DFT results

| formula | case | method | molecular dipole moment [D] |
|---|---|---|---|
| gaseous IrHClI(CO)2 | - | ωB97X-D3(BJ) | 4.59 |
| gaseous BMe3(SMe2) | name: (dimethyl sulfide)trimethylboron | ωB97M-V without VV10//ωB97X-D3(BJ) | 4.06 |